Calculated properties

HSE06 on r2SCAN+rVV10 geometries gives B1-phase GaN with Zn occupying 8.33% and Zr occupying 8.33% of cation sites (zero stress, one Ga40Zn4Zr4N48 special quasirandom structure (SQS)) (remark: this method missed its lab check) a computed E_gap (counting any defect levels) of 2.13 eV. HSE06 on r2SCAN+rVV10 geometries gives monoclinic (P21/c) Hf0.25Zr0.75O2 with Ce on 6.25% of the cation sites (stress-free, one quasi-random Zr23Hf7Ce2O64 cell) (remark: not checked against measurements) a computed E_gap (counting any defect levels) of 4.07 eV. HSE06 on r2SCAN+rVV10 geometries predicts that a stack of α-In2Se3 (fourfold side down), α-In2Se3 (fourfold side down) and α-In2Se3 (fourfold side up) (bottom to top) in AbBcA BcCaB CbAaC stacking (sites lettered from the bottom, anions in capitals) (remark: not checked against measurements) has a computed E_gap of 0.17 eV. HSE06 on r2SCAN+rVV10 geometries gives the rutile polymorph of TiO2 ((100) film strained 50% of the way to the lattice of WO2, space group Pnnm) (remark: not checked against measurements; its symmetry isn't settled) a computed E_gap of 3.51 eV. HSE06 predicts that the polar Pca2₁ phase of ZrO2 with 6.25 cat.% Sc and 6.25 cat.% Nb (zero stress, one Zr28Sc2Nb2O64 special quasirandom structure (SQS)) (remark: not checked against measurements) has a computed E_gap (counting any defect levels) of 4.81 eV. HSE06 on r2SCAN+rVV10 geometries predicts that rock salt AlN with Sc on 33.3% of the cation sites (stress-free, one quasi-random Al32Sc16N48 cell) (remark: this method missed its lab check) has a computed E_gap (counting any defect levels) of 2.50 eV. HSE06 on r2SCAN+rVV10 geometries gives wurtzite-phase ZnO ((0001)-oriented film at -3% biaxial strain, lowest unconstrained polarization-switching path found for 48 formula units) a computed E_gap (at the transition state) of 2.51 eV. PBEsol predicts that orthorhombic barium cerate (Pnma) (remark: this method missed its lab check) has a computed E_gap of 2.22 eV. As measured, it has an optical gap of 3.1 eV (powder, onset of absorption edge, air-annealed, optical transmission). PBEsol gives O-deficient, Gd-doped monoclinic HfO2 (P21/c), 12.5% of cation sites holding Gd and 3.12% of O sites empty for charge neutrality (+2% biaxial strain relative to the polar phase's (001) plane, lowest-energy orientation for this phase, one Hf28Gd4O62 SQS cell) (remark: not checked against measurements; 4f levels left out) a computed E_gap (counting any defect levels) of 3.71 eV. PBEsol predicts that wz-AlN:Be,Hf with 4.17% Be and 4.17% Hf as percentages of all cation sites (zero stress, one Al44Be2Hf2N48 special quasirandom structure (SQS)) (remark: the same calculation in HSE06 missed its lab check) has a computed E_gap (counting any defect levels) of 3.87 eV. PBEsol gives Fe-doped polar orthorhombic Hf0.5Zr0.5O2 (Pca2₁) with Fe on 12.5% of cation sites and charge-compensating vacancies on 3.12% of O sites (zero stress, one Hf14Zr14Fe4O62 special quasirandom structure (SQS)) (remark: not checked against measurements) a computed E_gap (counting any defect levels) of 0.61 eV. HSE06 on r2SCAN+rVV10 geometries predicts that KNbO3 with the perovskite structure ((001) film at +1% biaxial strain, space group Amm2) (remark: not checked against measurements) has a computed E_gap of 3.40 eV.